Ni3AuC [Pm-3m], N substituting for C, 1 in 7 / r2SCAN+rVV10 / ΔE_sub -0.9 eV
Cd6Zn2SSe7 [P3m1], S_Se^× (site 1 of 7), 48-atom cell, from the pure elements / SCAN+rVV10 (remark: doubtful: it includes the strain energy of another functional's geometry) / E_f -0.1 eV
ZrSHCl [R3m], Cl_i^×, 28-atom cell / HSE06+D3(BJ) / calculated widest DOS gap near the Fermi level EF 2.759 eV / calculated energy of the lowest unoccupied state relative to the highest occupied state 0.000 eV
ordered ZnSe0.4Te0.6 (100) surface [Imm2], 6.3 Å film / HSE06 / surface energy σ 0.3 J/m²
Al4N3P [Pm], V_N^× (site 2 of 3), 32-atom cell / r²SCAN / total spin moment ms of the cell 1 Bohr magnetons / largest atomic spin magnetic moment 0.079 Bohr magnetons
Heusler TiPd2Al [Fm-3m], (110) surface, 15.3 Å film / PBEsol / DOS near EF (about ±0.2 eV) 0.749 states/eV per atom
Sc6WSb2 (10-10) surface [P-62m], 13.1 Å film / MACE-MPA-0 (machine-learned potential) / surface energy σ 0.9 J/m²
La2Co5B4 [Fmmm], Fe_Co (site 2 of 3), 1 in 15 / r²SCAN / DOS near EF (about ±0.4 eV) 0.382 states/eV per atom
Sc6InAl5 [Immm], V_Sc^× (next to 6 Al, 2 In and 6 Sc), 24-atom cell, from the pure elements / mBEEF (remark: doubtful: it includes the strain energy of another functional's geometry) / E_f 0.9 eV
MgMnAu2 (110) surface [Fm-3m], 4.5 Å film / PBEsol+DMFT / maximum PM-phase persistent d-shell moment 3.885 Bohr magnetons / maximum instantaneous local moment of a d shell 3.947 Bohr magnetons
magnesium dioxide (MgO2) [Pa-3], Co_Mg, 1 in 16 / LDA+U / total spin moment ms of the cell 3 Bohr magnetons / largest atomic spin magnetic moment 2.661 Bohr magnetons
Ta3Nb8 [C2/m] / PET-OMat-S (machine-learned potential) / lowest optical phonon frequency at Γ (imaginary shown as negative) 88.53 cm⁻¹
LaIr4Se8 [R-3m], Cl_Se (site 1 of 2), 1 in 16 / r²SCAN / ΔE_sub -0.7 eV
GaAl2B2P2N3 [Cm] / PET-MAD-S 1.6 (machine-learned potential) (remark: doubtful: the cell and its end members may not have kept one structure) / enthalpy of mixing ΔH_mix from the Imm2 end members GaAl2B2N5 and GaAl2B2P5 316.6 meV per atom
niobium(II) sulfide (NbS) [P-3m1], F_S, 1 in 18 / PBEsol / DOS near EF (about ±0.4 eV) 0.595 states/eV per atom
Ga5N3As2 [C2] / HSE06 / ρ 5.936 g/cc / average nearest-neighbour interatomic distance 2.066 Å / a-axis length 10.95 Å / lattice constant b 4.961 Å / lattice parameter c 7.780 Å / β (conventional cell) 134.3 °
Mg4In4Sn [I4/mmm], Sn_i^×, 27-atom cell, from the pure elements / rMS-RPBEl (remark: doubtful: it includes the strain energy of another functional's geometry) / E_f 2.5 eV
Co3Al [I4/mmm] / LDA / net magnetic moment μ 0.9 μB/atom
Hf3Rh3Ni2B [P-62m], neutral Rh-on-Ni antisite, 27-atom cell, from the pure elements / PBEsol / E_f 0.0 eV
Pt2Au2Cu3 [P-1] / vdW-DF3-opt1 / DOS near EF (about ±0.2 eV) 0.392 states/eV per atom
RuNi4Si10 [R-3m], Ge_Si (site 4 of 5), 10% Ge / HISS / DOS near EF (about ±0.4 eV) 0.175 states/eV per atom
Be2Ge2P3Sb [C2] / r2SCAN-L / formation energy from the elements -0.2 eV/atom
GaAlNSb [Cc], O_N, 1 in 8 / HSE06 / ΔE_sub -1.8 eV
Ti3InN (010) surface [C2/m], 4.1 Å film / HSE06 (remark: doubtful: it includes the strain energy of another functional's geometry) / surface energy σ 1.7 J/m²